DFT results

trigonal IrInCaO$_{6}$ (P$\bar{3}$1c) by r²SCAN -> bulk resistivity times mean free path along the axis where the product is largest 57.0 ×10⁻¹⁶ Ω m², transport spin polarization P$_{t}$ 94 %
monoclinic Cu$_{2}$Pt$_{4}$La$_{3}$ (C2/m) by r²SCAN -> bulk resistivity times mean free path along the axis where the product is largest 42.7 ×10⁻¹⁶ Ω m²
tetragonal In$_{5}$CuLa (P4/mmm) by r²SCAN -> bulk resistivity times mean free path along the axis where the product is largest 16.0 ×10⁻¹⁶ Ω m²
tetragonal FeMn$_{2}$Zr$_{3}$ (P4/mmm) by r²SCAN -> bulk resistivity times mean free path along the axis where the product is largest 14.8 ×10⁻¹⁶ Ω m², transport spin polarization P$_{t}$ 13 %
orthorhombic AlY$_{2}$S (Cmcm) by r²SCAN -> bulk resistivity times mean free path along the axis where the product is largest 35.9 ×10⁻¹⁶ Ω m²
tetragonal Ni$_{2}$YbSi$_{2}$ (I4/mmm) by r²SCAN -> bulk resistivity times mean free path along the axis where the product is largest 15.1 ×10⁻¹⁶ Ω m²
KHg (P-1) by r²SCAN -> bulk resistivity times mean free path along the axis where the product is largest 62.9 ×10⁻¹⁶ Ω m²
orthorhombic Pt$_{4}$HfMgSi$_{2}$ (Amm2) by r²SCAN -> bulk resistivity times mean free path along the axis where the product is largest 47.6 ×10⁻¹⁶ Ω m²
orthorhombic Be$_{5}$Rh$_{6}$As (Cmmm) by r²SCAN -> bulk resistivity times mean free path along the axis where the product is largest 12.5 ×10⁻¹⁶ Ω m²
tetragonal Au$_{3}$PdLa$_{2}$Si$_{4}$ (P$\bar{4}$m2) by r²SCAN -> bulk resistivity times mean free path along the axis where the product is largest 31.3 ×10⁻¹⁶ Ω m²
tetragonal Co$_{5}$TiSc$_{2}$B$_{2}$ (P4/mbm) by r²SCAN -> bulk resistivity times mean free path along the axis where the product is largest 110 ×10⁻¹⁶ Ω m², transport spin polarization P$_{t}$ 24 %
triclinic Mn$_{8}$NbSc$_{3}$ (P1) by r²SCAN -> bulk resistivity times mean free path along the axis where the product is largest 60.7 ×10⁻¹⁶ Ω m²
tetragonal Ga$_{8}$Ni$_{4}$Ca (I4/mmm) by r²SCAN -> bulk resistivity times mean free path along the axis where the product is largest 20.9 ×10⁻¹⁶ Ω m²
La2Co3NiSi4 (P-4m2) by r²SCAN -> bulk resistivity times mean free path along the axis where the product is largest 20.5 ×10⁻¹⁶ Ω m²
YMnPt6 (P4/mmm) by r²SCAN -> bulk resistivity times mean free path along the axis where the product is largest 11.6 ×10⁻¹⁶ Ω m², transport spin polarization P$_{t}$ 2 %
tetragonal AgPt$_{4}$Sr$_{2}$Ge$_{3}$ (P$\bar{4}$m2) by r²SCAN -> bulk resistivity times mean free path along the axis where the product is largest 24.3 ×10⁻¹⁶ Ω m²